Calculated properties

skippenite (Bi$_2$Se$_2$Te), substitutional Cl on the Te site, site fraction 1/7 by r2SCAN+D3(BJ)+SOC (remark: doubtful: it includes the strain energy of another functional's geometry) => substitutional energy -1.30 eV